At the r2SCAN level, a neutral missing oxygen atom in Ag4Ir4O13 [F-43m, cubic] (oxygen chemical potential at its upper limit) shows a defect formation energy of -0.80 eV.
According to r²SCAN+rVV10, the (001) surface of Pb9TiO11 [P4, tetragonal] has a surface energy of 0.20 J/m2.